Computed values

Task: estimate the r2SCAN+rVV10 result for Nb9Se (P4/nmm) (no spin).
Answer: E$_{form}$ -0.2 eV atom⁻¹

Q: What does hybrid DFT (HSE06) give for RbTiF4 (#123)?
A: The E$_{form}$ is -3.4 eV atom⁻¹.

Q: What does r2SCAN+U give for U$_2$O$_4$BrCl$_3$ (C2/m)?
A: The E$_{form}$ is -2.4 eV atom⁻¹.

Task: estimate the r2SCANh result for sulvanite-type Cu$_3$NbTe$_4$.
Answer: E$_{form}$ -0.4 eV atom⁻¹

Q: What does r2SCAN+U give for LaYCoAlO$_6$ (P2$_1$)?
A: The E$_{form}$ is -3.1 eV atom⁻¹.

Task: estimate the r2SCAN+rVV10 result for RbScF$_4$ (P2$_1$/m).
Answer: E$_{form}$ -3.9 eV atom⁻¹

Task: estimate the DFT (r2SCAN) result for Rb$_4$Fe$_2$O$_3$ (C2/m).
Answer: E$_{form}$ -1.1 eV atom⁻¹

Task: estimate the r2SCAN+rVV10 result for Cs2BeB2O5 (Imm2).
Answer: E$_{form}$ -2.4 eV atom⁻¹

Task: estimate the DFT (r2SCAN) result for SrB (Cmcm).
Answer: E$_{form}$ -0.1 eV atom⁻¹

Q: What does optB86b-vdW give for PdIn$_2$I$_8$ (C2/m)?
A: The E$_{form}$ is -0.4 eV atom⁻¹.

Task: estimate the DFT-PBE result for V$_2$O$_2$BrCl (R3).
Answer: E$_{form}$ -1.6 eV atom⁻¹

Task: estimate the DFT-PBE result for TlCdCl3 (Pnma).
Answer: E$_{form}$ -1.1 eV atom⁻¹

Task: estimate the DFT (r2SCAN) result for MnIrPtZn (P4mm).
Answer: E$_{form}$ -0.5 eV atom⁻¹

Q: What does r2SCAN+D3 give for MgPt(OH)$_6$ (R3)?
A: The E$_{form}$ is -1.3 eV atom⁻¹.

Q: What does DFT-PBE give for Ca$_2$PdGe$_3$ (P6/mmm)?
A: The E$_{form}$ is -0.7 eV atom⁻¹.

Task: estimate the r2SCAN+U result for iron(II) diphosphate (P2$_1$/c).
Answer: E$_{form}$ -2.2 eV atom⁻¹